Calculated properties

aqueous cleavage of the Ge-H bond of GeH(GeH3)2-H (a cluster model of germanium) by HF with HCl, explicit solvation by 3 extra waters, 1 molar etchant in preassociated form, direct channel, not via an adduct by ωB97M-V/SMD//B3LYP-D4 (remark: this method missed its lab check; the change with temperature is unreliable; ωB97M-V's barriers for Ge and SiGe are far above those from measured etch rates) => ΔG‡ at 80 °C (maximum rise in G from the reactants or any prior minimum) 129.6 kJ mol⁻¹, log10 of the per-bond transition state theory rate in s⁻¹ at 80 °C with 1 M preformed etchant complex -6.3
CaF2(111), reaction Ca* + 2 F* + 2 Hacac(g) → Ca vacancy + Ca(acac)2(g) + 2 HF(g) at a top Ca atom (originally bonded to 7 F), in-plane supercell area: 1.52 nm2 by rev-vdW-DF2//r2SCAN+rVV10 (remark: r2SCAN+rVV10 missed its lab check on which materials etch) => ΔE_overall per atom removed 4.93 eV